r2SCAN meta-GGA gives orthorhombic Ti4N3 (space group No. 65) a ΔHf of -1.76 eV atom⁻¹.
r2SCAN meta-GGA gives Cu6AlSi (space group P-6m2) a ρ of 7.65 g/cm3, an energy above the convex hull of competing phases of 25 meV atom⁻¹, an energy of cohesion of 4.07 eV atom⁻¹ and a density of states at the Fermi level of 0.30 per eV per atom.
r2SCAN meta-GGA gives trigonal YF3 (space group No. 165) a ρ of 5.28 g/cm3, an energy above the convex hull of competing phases of 27 meV atom⁻¹ and an energy of cohesion of 6.15 eV atom⁻¹. In experiments on YF3 (Pnma), the cohesive energy is 6.14 eV per atom (heats of formation). In experiments on YF3 (orthorhombic YF3 type, Pnma), the density is 5.069 g/cm³ (X-ray density, X-ray diffraction).
r2SCAN meta-GGA gives tetragonal Cu4CaP2 (space group No. 136) a cell volume per atom of 14.2 A^3/atom.
r²SCAN+rVV10 predicts that trigonal Sn12AgPd11Mg9Li15 (space group No. 156) has a cell volume per atom of 16.6 A^3/atom.
r2SCAN meta-GGA gives tetragonal Ti6CoLaSr17Ge2O36 (space group No. 107) a calculated bandgap of 0.46 eV.
r²SCAN+rVV10 predicts that trigonal Ti2Ag3LiSe6 (space group No. 157) has a cell volume per atom of 21.7 A^3/atom.
r2SCAN meta-GGA predicts that monoclinic CdCu2GeTeS3 (space group No. 8) has a ρ of 5.11 g/cm3, an energy above the convex hull of competing phases of 41 meV atom⁻¹ and an energy of cohesion of 3.39 eV atom⁻¹.
r2SCAN meta-GGA predicts that Na3BiSb2Se6 (space group P-1) has a static relative permittivity of 34.9.
r²SCAN with independent particles and HSE06's gap, where absorption reaches 1 per μm predicts that CaAuO2 (space group Cmce) (remark: by direct transitions alone, 0.29 eV above the indirect gap) has a photon energy at which the absorption coefficient reaches 1 μm⁻¹ of 2.64 eV.
r2SCAN meta-GGA gives trigonal V7Nb2Ta2Ge (space group No. 156) a ΔHf of -0.20 eV atom⁻¹.
r²SCAN+U with independent particles and r²SCAN+U's gap, where absorption reaches 1 per μm predicts that SrLaTiMoO6 (space group Pc) (remark: by direct transitions alone, 0.50 eV above the indirect gap) has a photon energy at which the absorption coefficient reaches 1 μm⁻¹ of 2.28 eV.
r2SCAN meta-GGA gives orthorhombic Cu2Si2As3P (space group No. 31) (wavelength: 633, thickness: 10) a color coordinate b* of -7, a CIELAB chroma of 7, an integrated solar absorptance A_sol of an optically flat surface of 61 %, a luminous transmittance in daylight (10 nm film) of 57 %, a width of the energy window where the principal components of Re ε differ in sign of 0.00 eV and an absolute reflectance anisotropy between polarizations at 633 nm of 7 points.
r2SCAN meta-GGA predicts that tetragonal Zn4Ag8La (space group No. 139) has a ΔHf of -0.16 eV atom⁻¹.
r2SCAN meta-GGA gives orthorhombic AgBa2Li3Te4 (space group No. 26) a cell volume per atom of 29.7 A^3/atom.
DD-r²SCANH with spin-orbit coupling predicts that hexagonal SnNaN (space group No. 186) has a smallest vertical gap relative to the band gap Eg, both from DD-r2SCANH of 0.44 eV.